Formula; System; Theory; Remark; Result
Si(110) with a single hydrogen atom chemisorbed on each first-layer silicon atom; etch step (*Si)(*SiH)2SiH + HF(g) + H2O(g) → (*SiH)2SiHF + *SiH + H2O(g) (HF breaking the Si-Si back bond, with H2O as the proton's relay), computational cell spanning 1.25 nm² in the surface plane; r2SCAN+rVV10; the saddle covers only part of the step; "Si-F distance at the transition state (a bond that the reaction forms) 1.68 Å; O-H distance at the transition state (a bond that the reaction forms) 1.02 Å; Si-H distance at the transition state (a bond that the reaction forms) 2.78 Å; F-H distance at the transition state (a bond that the reaction breaks) 1.41 Å; O-H distance at the transition state (a bond that the reaction breaks) 0.99 Å; Si-Si distance at the transition state (a bond that the reaction breaks) 3.87 Å"
amorphous SiO2 with a surface OH density of 4.1 nm⁻²; "etch step (*O)2SiF2 + COF2(g) → (*O)SiF3 + *OCOF (COF2 breaking the Si-O back bond; once the site has reacted with 1 HF), attack on the 1.61 Å bond of the Si with pre-reaction bonds to F (1.57, 1.58 Å) and O (1.59, 1.61 Å), in a cell of 1.45 nm²"; r2SCAN+rVV10; "one patch of a glass that a learned potential made; one site of one small amorphous model; the surface is metastable, as it has a lower form"; "Si-F distance at the transition state (a bond that the reaction forms) 1.92 Å; O-C distance at the transition state (a bond that the reaction forms) 1.66 Å; F-C distance at the transition state (a bond that the reaction breaks) 1.61 Å; Si-O distance at the transition state (a bond that the reaction breaks) 1.74 Å; lower bound on the transition state's imaginary frequency 297 cm-1"